DFT results

* lone Ga adatom on a suspended h-BN sheet, one layer thick, with one SW defect, adsorption from the upper side, 72 sheet atoms per supercell: HSE06+rVV10 on r2SCAN+rVV10 geometries (remark: the atom heals the defect) HOMO energy relative to the vacuum level on the atom's side -3.70 eV, absolute LUMO level on the vacuum scale, atom side -2.37 eV
* one Al atom on free-standing monolayer 1H-WS2 with one W vacancy, where it lands, in a periodic sheet of 80 atoms: HSE06+rVV10 on r2SCAN+rVV10 geometries (remark: the spin state depends on the k-mesh) HOMO energy relative to the vacuum level on the atom's side -6.01 eV, absolute LUMO level on the vacuum scale, atom side -5.07 eV
* one Fe atom on a free-standing octahedral (1T) PtSe2 monolayer missing one Se atom from its upper face, adsorption from the upper side, 47 sheet atoms per supercell: r2SCAN+rVV10 HOMO energy relative to the vacuum level on the atom's side -5.04 eV, absolute LUMO level on the vacuum scale, atom side -4.53 eV
* single Re atom on free-standing ML 1H-MoS2 with one empty S column, adatom at its adsorption site, supercell with 79 sheet atoms: HSE06+rVV10 on r2SCAN+rVV10 geometries HOMO energy relative to the vacuum level on the atom's side -5.57 eV, absolute LUMO level on the vacuum scale, atom side -4.52 eV
* one Pt atom on a free-standing octahedral (1T) ZrS2 monolayer missing one S atom from its upper face, adsorption from the upper side, 47 sheet atoms per supercell: HSE06+rVV10 on r2SCAN+rVV10 geometries HOMO energy relative to the vacuum level on the atom's side -7.11 eV, absolute LUMO level on the vacuum scale, atom side -4.96 eV
* one Ta atom on a perfect, vacancy-free 1H-MoS2 ML sheet (freestanding), adatom at its adsorption site, supercell with 81 sheet atoms: HSE06+rVV10 on r2SCAN+rVV10 geometries HOMO energy relative to the vacuum level on the atom's side -5.21 eV, absolute LUMO level on the vacuum scale, atom side -4.13 eV
* one Nb atom on a free-standing octahedral (1T) ZrS2 monolayer missing one S atom from its upper face, adsorption from the upper side, 47 sheet atoms per supercell: HSE06+rVV10 on r2SCAN+rVV10 geometries HOMO energy relative to the vacuum level on the atom's side -5.48 eV, absolute LUMO level on the vacuum scale, atom side -4.61 eV
* free-standing monolayer h-BN with a divacancy, 70-atom periodic supercell: r2SCAN+rVV10 highest occupied molecular orbital (HOMO) energy with respect to vacuum -6.04 eV, bottom empty electronic level, measured from the vacuum level -4.43 eV
* single Ti atom on free-standing monolayer 1H-WS2 with one S of the top layer substituted by O, adsorption from the upper side, 81 sheet atoms per supercell: r2SCAN+rVV10 HOMO energy relative to the vacuum level on the atom's side -4.40 eV, absolute LUMO level on the vacuum scale, atom side -3.76 eV
* single Nb atom on free-standing monolayer 1H-MoS2 with one S of the top layer substituted by O, adsorption from the upper side, 81 sheet atoms per supercell: HSE06+rVV10 on r2SCAN+rVV10 geometries HOMO energy relative to the vacuum level on the atom's side -4.79 eV, absolute LUMO level on the vacuum scale, atom side -4.04 eV
* single Al atom on Te-deficient freestanding monolayer 1H-MoTe2, one Te atom removed from the top surface, adsorption from the upper side, 62 sheet atoms per supercell: HSE06+rVV10 on r2SCAN+rVV10 geometries HOMO energy relative to the vacuum level on the atom's side -5.24 eV, absolute LUMO level on the vacuum scale, atom side -4.50 eV
* one Sn atom on free-standing monolayer 1H-MoSe2 with a vacancy of one Mo and all its six Se neighbours, where it lands, in a periodic sheet of 74 atoms: HSE06+rVV10 on r2SCAN+rVV10 geometries HOMO energy relative to the vacuum level on the atom's side -5.76 eV, absolute LUMO level on the vacuum scale, atom side -4.92 eV
* one Fe atom on a free-standing octahedral (1T) HfSe2 monolayer missing one Se atom from the upper face and a nearest Se atom from the lower face, adatom at its adsorption site, supercell with 46 sheet atoms: HSE06+rVV10 on r2SCAN+rVV10 geometries (remark: the spin state depends on the k-mesh) HOMO energy relative to the vacuum level on the atom's side -5.00 eV, absolute LUMO level on the vacuum scale, atom side -4.70 eV
* one K atom on a free-standing 1H-MoS2 sheet missing one complete MoS_6 trigonal prism, adatom at its adsorption site, supercell with 74 sheet atoms: r2SCAN+rVV10 HOMO energy relative to the vacuum level on the atom's side -5.33 eV, absolute LUMO level on the vacuum scale, atom side -4.97 eV
* Mg adatom on free-standing 1L 1H-WSe2 with one V_W point defect, adsorption from the upper side, 80 sheet atoms per supercell: HSE06+rVV10 on r2SCAN+rVV10 geometries HOMO energy relative to the vacuum level on the atom's side -5.40 eV, absolute LUMO level on the vacuum scale, atom side -4.79 eV
* lone aluminum (Al) atom on free-standing monolayer h-BN with a six-atom vacancy cluster forming one ring, adatom at its adsorption site, supercell with 66 sheet atoms: HSE06+rVV10 on r2SCAN+rVV10 geometries HOMO energy relative to the vacuum level on the atom's side -5.81 eV, absolute LUMO level on the vacuum scale, atom side -3.99 eV
* single Cr atom on free-standing monolayer 1H-MoS2 with one S of the top layer substituted by O, adsorption from the upper side, 81 sheet atoms per supercell: HSE06+rVV10 on r2SCAN+rVV10 geometries HOMO energy relative to the vacuum level on the atom's side -4.27 eV, absolute LUMO level on the vacuum scale, atom side -3.92 eV
* one Sb atom on an unsupported 1H-MoS2 monolayer in which a single Mo is replaced with Re, adatom at its adsorption site, supercell with 81 sheet atoms: r2SCAN+rVV10 HOMO energy relative to the vacuum level on the atom's side -4.96 eV, absolute LUMO level on the vacuum scale, atom side -4.48 eV
* one Ta atom on a freestanding ML h-BN membrane with a tetra-vacancy (B site and its three nearest-neighbour sites empty), adatom at its adsorption site, supercell with 68 sheet atoms: r2SCAN+rVV10 HOMO energy relative to the vacuum level on the atom's side -3.85 eV, absolute LUMO level on the vacuum scale, atom side -2.56 eV
* single Ga atom on freestanding pristine monolayer 1T-PtS2, adatom at its adsorption site, supercell with 48 sheet atoms: r2SCAN+rVV10 (remark: the spin state depends on the k-mesh) HOMO energy relative to the vacuum level on the atom's side -4.71 eV, absolute LUMO level on the vacuum scale, atom side -4.45 eV
* single Co atom on a freestanding hexagonal-phase SiO2 bilayer, pristine, adatom at its adsorption site, supercell with 84 sheet atoms: HSE06+rVV10 on r2SCAN+rVV10 geometries HOMO energy relative to the vacuum level on the atom's side -5.15 eV, absolute LUMO level on the vacuum scale, atom side -3.21 eV
* one Bi atom on free-standing monolayer 1H-MoSe2 with two neighbouring empty Se columns, where it lands, in a periodic sheet of 77 atoms: HSE06+rVV10 on r2SCAN+rVV10 geometries HOMO energy relative to the vacuum level on the atom's side -5.53 eV, absolute LUMO level on the vacuum scale, atom side -4.76 eV
* single Mo atom on S-deficient freestanding monolayer 1H-WS2, one S atom removed from the top surface, adsorption from the upper side, 80 sheet atoms per supercell: r2SCAN+rVV10 HOMO energy relative to the vacuum level on the atom's side -5.20 eV, absolute LUMO level on the vacuum scale, atom side -4.55 eV
* single V atom on bicrystalline freestanding monolayer h-BN, 21.8° tilt boundary, 5-7 ring structure with B-B bonds, adsorption from the upper side, 96 sheet atoms per supercell: HSE06+rVV10 on r2SCAN+rVV10 geometries (remark: the cell has a second, opposite boundary) HOMO energy relative to the vacuum level on the atom's side -3.83 eV, absolute LUMO level on the vacuum scale, atom side -2.16 eV
* one Au atom on free-standing monolayer 1H-WS2 with a vacancy of one W and all its six S neighbours, where it lands, in a periodic sheet of 74 atoms: HSE06+rVV10 on r2SCAN+rVV10 geometries HOMO energy relative to the vacuum level on the atom's side -5.89 eV, absolute LUMO level on the vacuum scale, atom side -5.45 eV
* one Fe atom on an unsupported 1H-MoS2 monolayer in which a single Mo is replaced with Nb, adatom at its adsorption site, supercell with 81 sheet atoms: r2SCAN+rVV10 HOMO energy relative to the vacuum level on the atom's side -5.18 eV, absolute LUMO level on the vacuum scale, atom side -4.08 eV
* single Re atom on a freestanding hexagonal-phase SiO2 bilayer, pristine, adatom at its adsorption site, supercell with 84 sheet atoms: r2SCAN+rVV10 HOMO energy relative to the vacuum level on the atom's side -4.80 eV, absolute LUMO level on the vacuum scale, atom side -2.79 eV
* single V atom on a freestanding hexagonal-phase SiO2 bilayer, pristine, adatom at its adsorption site, supercell with 84 sheet atoms: HSE06+rVV10 on r2SCAN+rVV10 geometries HOMO energy relative to the vacuum level on the atom's side -3.67 eV, absolute LUMO level on the vacuum scale, atom side -2.56 eV
* one Ir atom on free-standing monolayer h-BN with a four-atom hole (one N and its three neighbours) whose 6 rim atoms are replaced by O, where it lands, in a periodic sheet of 68 atoms: r2SCAN+rVV10 HOMO energy relative to the vacuum level on the atom's side -4.50 eV, absolute LUMO level on the vacuum scale, atom side -2.98 eV
* one Sb atom on free-standing monolayer GaS with one S vacancy in the upper face, where it lands from above, in a periodic sheet of 63 atoms: HSE06+rVV10 on r2SCAN+rVV10 geometries HOMO energy relative to the vacuum level on the atom's side -6.48 eV, absolute LUMO level on the vacuum scale, atom side -5.52 eV
* one K atom on free-standing monolayer 1H-WS2 with a vacancy of one W and all its six S neighbours, where it lands, in a periodic sheet of 74 atoms: HSE06+rVV10 on r2SCAN+rVV10 geometries HOMO energy relative to the vacuum level on the atom's side -5.51 eV, absolute LUMO level on the vacuum scale, atom side -4.74 eV
* Sr adatom on free-standing 1L 1H-WS2 with one V_W point defect, adatom at its adsorption site, supercell with 80 sheet atoms: r2SCAN+rVV10 HOMO energy relative to the vacuum level on the atom's side -4.26 eV, absolute LUMO level on the vacuum scale, atom side -3.88 eV